1. Ga3AlSbAs3 (space group Pmm2, #25): GFN1-xTB (tight binding) lowest zone-centre optic mode frequency (negative when imaginary) 18.95 cm-1
2. MgLaPt2P2 (space group P-3m1, #164): DFT (r2SCAN) bulk modulus 114 GPa
3. RbSc2Cl7 (space group Cmmm, #65): PET-MAD-S 1.6 (machine-learned potential) G_Hill 20.01 GPa, Hill-averaged Young's modulus 51.38 GPa, Poisson's ratio (Voigt–Reuss–Hill average) 0.284, longitudinal acoustic velocity (polycrystalline average) 4.998 km/s, speed of sound (shear waves, polycrystal) 2.747 km/s, elastic Debye temperature θD 305.7 K
4. MgCu2Ga2S5 (space group Cm): PET-OMat-S (machine-learned potential) average volume per atom 19.9 Å^3/atom
5. ZrTaIr6 (space group P4/mmm, #123): DFT (PBEsol) bulk modulus 325 GPa
6. Pb5SnTe6 (space group C2/m, #12), (100) biaxial strain, ε = +0.75%: hybrid DFT (HSE06) d_max from Te to its first coordination shell 3.291 Å
7. Ga4N3P (space group P3m1): DFT (LDA) calculated band-gap energy 0.00 eV
8. Ga2SSe2 (space group Imm2): DFT (LDA) average volume per atom 22.5 Å^3/atom